crystal & space group & functional & remark & ΔEf [eV/atom] \\
\hline
monoclinic Pb5 S2 Sn1 Te4 & Cm, monoclinic & PET-OMAD-S (machine-learned potential) & - & -0.39 \\
RbCdIrCl6 & P312 & TM & - & -1.13 \\
monoclinic C4 Ca1 N4 Pb1 S4 & C2, monoclinic & optB88-vdW & doubtful: it includes the strain energy of another functional's geometry & -0.32 \\
tetragonal Ge3 Nb4 Sc4 Sn1 & I4mm, tetragonal & PET-OMAD-S (machine-learned potential) & - & -0.63 \\
orthorhombic Br3 Cl1 Pb1 Sr1 & Pmm2, orthorhombic & AM05 & - & -1.60 \\
tetragonal Hf3 Pd2 Zr1 & P4mm, tetragonal & r2SCAN & - & -0.51 \\
orthorhombic Cs1 H1 Sn1 & Ama2, orthorhombic & PBEsol & - & -0.23 \\
orthorhombic Ge1 Nb3 V2 & Cmmm, orthorhombic & PET-MAD-S 1.6 (machine-learned potential) & - & -0.17 \\
RbAuH2I4 & I222 & HSE06 & - & -0.47 \\
TiSnTe4 & P2221 & PET-MAD-S 1.6 (machine-learned potential) & - & -0.38 \\
monoclinic K2 La1 O4 Y1 & P2/m, monoclinic & r2SCAN+D3(BJ) & - & -2.98 \\
Rh3CuAl4 & P4/mmm & HSE06 & - & -1.08 \\
MoZnAl2 & I-4m2 & RPA@r2SCAN & - & -0.27 \\
rhombohedral Ba2 Ge1 Ni1 & R3m, rhombohedral & PBEsol & - & -0.40 \\
rhombohedral Cd1 F6 Si1 & R3̄, rhombohedral & LDA & doubtful: it includes the strain energy of another functional's geometry & -3.09 \\
MgNiZn & Imma & SCAN+rVV10 & doubtful: it includes the strain energy of another functional's geometry & -0.30 \\
monoclinic Hf2 S2 Se3 Te1 Zr1 & Cm, monoclinic & rMS-RPBEl & doubtful: it includes the strain energy of another functional's geometry & -1.29 \\
tetragonal Mg1 Sc2 Zn1 & P4mm, tetragonal & HSE06 & - & -0.14 \\
BaSrLa2Au8 & Immm & PET-OMat-S (machine-learned potential) & - & -0.80 \\
WTaRu6 & P-6m2 & HSE06 & - & -0.16 \\
monoclinic Al1 Ga2 N4 Y1 & Pm, monoclinic & PBEsol & - & -0.97 \\
tetragonal Au1 Ni1 Ti4 & P4/mmm, tetragonal & LDA & - & -0.35 \\
orthorhombic In4 P3 Sb1 & Amm2, orthorhombic & PET-MAD-S 1.6+D3(BJ) (machine-learned potential) & - & -0.27 \\
CaPdN & P42/mmc & optB86b-vdW & - & -0.67 \\